formula  symmetry  functional  G-modulus [GPa]  Young's modulus (Y) [GPa]
Ga2AlP3  Cmc21  r2SCAN  54  136